PBEsol run on LaScP (space group I4/mmm), Zr substituting for Sc, 25% Zr finished: density of electronic states g(E) within roughly 0.4 eV on either side of the Fermi level = 1.169 states/eV per atom
r²SCAN run on Fe₃O₄ (ferroferric oxide) (space group I4₁/amd, #141), antimony substitutional on iron (6-fold site), 1 in 12 finished: density of electronic states g(E) within roughly 0.4 eV on either side of the Fermi level = 0.499 states/eV per atom, spin polarization near the Fermi level = -99.99 %, net μ_spin per cell = 49 μB, maximum local spin moment = 3.910 μB
r2SCAN+SOC run on Pd₁₂AuSn₃ (space group P4/mmm, #123), neutral palladium monovacancy (site 3 of 5), 32-atom cell finished: density of electronic states g(E) within roughly 0.4 eV on either side of the Fermi level = 0.635 states/eV per atom
rVV10 run on TiMo₃S₄Se₄ (space group P3m1, #156), neutral selenium monovacancy (site 1 of 4), 36-atom cell finished: density of electronic states g(E) within roughly 0.4 eV on either side of the Fermi level = 0.265 states/eV per atom
LDA+U run on Ni3CuO (space group Pm-3m) finished: density of electronic states g(E) within roughly 0.4 eV on either side of the Fermi level = 0.550 states/eV per atom
r²SCAN run on MnSnIn₄S₈ (space group R3m, #160), neutral indium monovacancy (6-fold site), 28-atom cell (remark: not the ground state) finished: density of electronic states g(E) within roughly 0.4 eV on either side of the Fermi level = 0.105 states/eV per atom, spin polarization near the Fermi level = 7.96 %, net μ_spin per cell = 9.854 μB, maximum local spin moment = 4.465 μB
HSE06 run on Mg₅ZnGa₆ (space group Immm, #71) finished: density of electronic states g(E) within roughly 0.4 eV on either side of the Fermi level = 0.307 states/eV per atom
rVV10 run on ZrWMo₂S₈ (space group P-6m2, #187), rhenium substitutional on molybdenum, 1 in 6 finished: density of electronic states g(E) within roughly 0.4 eV on either side of the Fermi level = 0.286 states/eV per atom
r2SCAN+SOC run on Ti₅Ta₅W₂ (space group C2/m, #12), neutral antisite titanium on the tantalum sublattice (site 1 of 3), 36-atom cell finished: density of electronic states g(E) within roughly 0.4 eV on either side of the Fermi level = 1.296 states/eV per atom
optB88-vdW run on W₂MoVS₈ (space group Imm2, #44), neutral sulfur monovacancy (site 2 of 4), 24-atom cell finished: density of electronic states g(E) within roughly 0.4 eV on either side of the Fermi level = 0.237 states/eV per atom
HSE12s run on Y₂Cu₃GaGe₄ (space group P-4m2, #115), neutral antisite yttrium on the germanium sublattice (site 2 of 3), 30-atom cell finished: density of electronic states g(E) within roughly 0.4 eV on either side of the Fermi level = 0.284 states/eV per atom
PBEsol run on Sc₂LiAl₂ (space group P4/mbm, #127) finished: density of electronic states g(E) within roughly 0.4 eV on either side of the Fermi level = 0.762 states/eV per atom, modulus of rigidity (Hill average) = 33.52 GPa, Young's modulus E in the Hill approximation = 84.91 GPa, C11 = 75.42 GPa, C12 = 46.21 GPa, C13 = 52.11 GPa
rMS-RPBEl run on TaFe₄In (space group F-43m, #216), neutral antisite iron on the tantalum sublattice, 24-atom cell finished: density of electronic states g(E) within roughly 0.4 eV on either side of the Fermi level = 0.653 states/eV per atom, spin polarization near the Fermi level = 1.06 %, net μ_spin per cell = 32.31 μB, maximum local spin moment = 2.968 μB
HSE06 run on NbMoS₂Se₂, atomically thin sheet finished: density of electronic states g(E) within roughly 0.4 eV on either side of the Fermi level = 0.349 states/eV per atom
HISS run on Sc₂TiPt₉ (space group P4/mmm, #123), neutral platinum monovacancy (site 2 of 4), 24-atom cell finished: density of electronic states g(E) within roughly 0.4 eV on either side of the Fermi level = 0.374 states/eV per atom
HSE06 run on Sc₄Ag₂InAl (space group R-3m, #166), neutral antisite silver on the scandium sublattice (next to 4 Ag, 3 Al, 1 In and 6 Sc), 32-atom cell finished: density of electronic states g(E) within roughly 0.4 eV on either side of the Fermi level = 0.498 states/eV per atom
HISS run on Sc₂PAs (space group R-3m, #166) finished: density of electronic states g(E) within roughly 0.4 eV on either side of the Fermi level = 0.067 states/eV per atom
PBEsol run on Ca2Ag4Zn3Al (space group C222), Li substituting for Zn (8-fold site), 1 in 9 (remark: doubtful) finished: density of electronic states g(E) within roughly 0.4 eV on either side of the Fermi level = 0.422 states/eV per atom
HSE06 run on osbornite (titanium mononitride) finished: density of electronic states g(E) within roughly 0.4 eV on either side of the Fermi level = 0.323 states/eV per atom
WC run on Ni₂Cu₅Al (space group Pbam, #55), neutral copper monovacancy (site 3 of 3), 32-atom cell finished: density of electronic states g(E) within roughly 0.4 eV on either side of the Fermi level = 0.350 states/eV per atom
BEEF-vdW run on Mg₆InBi₅ (space group P-1, #2) finished: density of electronic states g(E) within roughly 0.4 eV on either side of the Fermi level = 0.374 states/eV per atom
HSE06 run on CaTi₂O₄ (space group Cmcm, #63), tantalum substitutional on titanium, 1 in 12 finished: density of electronic states g(E) within roughly 0.4 eV on either side of the Fermi level = 0.104 states/eV per atom
r2SCAN+SOC run on MgAuCu₂ (space group I4/mmm, #139) finished: density of electronic states g(E) within roughly 0.4 eV on either side of the Fermi level = 0.288 states/eV per atom
r2SCAN+SOC run on HfZr₇C₄N (space group R3m, #160) (remark: doubtful: the average over energy may be far from the value at the Fermi level itself, and can even change the other way) finished: density of electronic states g(E) within roughly 0.4 eV on either side of the Fermi level = 0.355 states/eV per atom